Simulation summary

compound  symmetry  method  ΔE$_{valley}$ (VBM, r2SCAN) [meV]
CsPbBi  C222$_1$  r2SCAN with spin-orbit coupling  0.000